Computed values

When Sn2TiSSe5 (P3m1) is calculated with r2SCAN+rVV10, the C13 is 11.51 GPa, the C33 is 31.18 GPa, the C44 is 8.68 GPa and the ν_VRH is 0.247.